DFT results

formula & space group & functional & result \\
\hline
RuInSbO6 & #102 & DFT-r2SCAN & sizes of spin moments (with spin-orbit coupling, Ru) 1.15 μB \\
Pt5Ni6Ge & #71 & DFT-r2SCAN & sizes of spin moments (with spin-orbit coupling, Ni) 0.79 μB; net spin moment (with spin-orbit coupling) 5.75 μB per formula unit \\
ordered Rb0.5Na0.5OsO4 & #12 & DFT-r2SCAN & sizes of spin moments (with spin-orbit coupling, Os) 0.30 μB \\
NpU2Rb3Se6 & #12 & r2SCAN+rVV10 & sizes of spin moments (with spin-orbit coupling, U) 2.52 μB; sizes of spin moments (with spin-orbit coupling, Np) 3.63 μB \\
VAgI3 & #148 & r2SCAN+U+rVV10 & sizes of spin moments (with spin-orbit coupling, V) 2.70 μB; net spin moment (with spin-orbit coupling) 3.00 μB per formula unit \\
Zr5Mn4Au & P4/mmm & DFT-r2SCAN & sizes of spin moments (with spin-orbit coupling, Mn) 3.71 μB \\
AmCrBa2O6 & #225 & r2SCAN+U & sizes of spin moments (with spin-orbit coupling, Cr) 2.46 μB; sizes of spin moments (with spin-orbit coupling, Am) 3.64 μB; net spin moment (with spin-orbit coupling) 0.86 μB per formula unit \\
Cu2BiNaO4 & #129 & r2SCAN+U & sizes of spin moments (with spin-orbit coupling, Cu) 0.61 μB \\